Computed values

SevenNet-l3i5 (machine-learned potential) gives GaKS₄Si [C2, no. 5] a transverse speed of sound in a polycrystal of 1.869 km/s and an elastic Debye temperature of 208.9 K.
PBEsol predicts that CuLa₂N₃ [Immm, no. 71] has a transverse speed of sound in a polycrystal of 3.159 km/s and an elastic Debye temperature of 429.1 K.
r²SCAN predicts that Al₂As₂InSb [Cm, no. 8] (on the lattice of InAl2P2Sb) has a transverse speed of sound in a polycrystal of 2.683 km/s and an elastic Debye temperature of 306.4 K.
r²SCAN predicts that Ba₂MgSrTe₄ [P2/m, no. 10] has a transverse speed of sound in a polycrystal of 1.934 km/s and an elastic Debye temperature of 191.1 K.
r²SCAN predicts that AlMgNi₂ [P6₃/mmc, no. 194] has a transverse speed of sound in a polycrystal of 3.242 km/s and an elastic Debye temperature of 448.3 K.
GFN1-xTB (tight binding) gives B2PN [I-42d] a transverse speed of sound in a polycrystal of 8.025 km/s and an elastic Debye temperature of 1280 K.
r²SCAN predicts that HfZrAg [P4/mmm] has a transverse speed of sound in a polycrystal of 2.218 km/s and an elastic Debye temperature of 268.5 K.
PBEsol gives PdPt [Pmmn, no. 59] a transverse speed of sound in a polycrystal of 1.948 km/s and an elastic Debye temperature of 267.1 K.
Experimentally, In3U (Pm-3m) has a Debye temperature of 174 K (AuCu3 type, powder, 0 K, calorimetric, approximate, not corrected for antiferromagnetic contribution, low-temperature specific heat). r²SCAN gives In₃U [Pm3̄m, no. 221] a transverse speed of sound in a polycrystal of 2.136 km/s and an elastic Debye temperature of 241.6 K.
SevenNet-0 (machine-learned potential) predicts that CoIr₂Ni₃Pd₂Si₄ [Amm2, no. 38] has a transverse speed of sound in a polycrystal of 1.785 km/s and an elastic Debye temperature of 259.7 K.
PBEsol gives B19 WIr [Pmma] a transverse speed of sound in a polycrystal of 3.112 km/s and an elastic Debye temperature of 420.3 K.
r²SCAN gives tristrontium diarsenide [R3̄c, no. 167] a transverse speed of sound in a polycrystal of 2.005 km/s and an elastic Debye temperature of 199.7 K.
PBEsol predicts that Ca₃HgO [Pm3̄m, no. 221] (on the lattice of Ca3ZnO) (remark: doubtful) has a transverse speed of sound in a polycrystal of 2.623 km/s and an elastic Debye temperature of 311.0 K.
PBEsol gives Cd₂Se₂TeZn [P3m1, no. 156] a transverse speed of sound in a polycrystal of 1.785 km/s and an elastic Debye temperature of 196.3 K.
PBEsol gives MgIn2Se2S2 [C2] a transverse speed of sound in a polycrystal of 1.905 km/s and an elastic Debye temperature of 213.0 K.
EAM (force field) predicts that FeCo2Al3 [I4/mmm] (I4/mmm order with 67% unlike pairs) has a transverse speed of sound in a polycrystal of 2.632 km/s and an elastic Debye temperature of 374.4 K.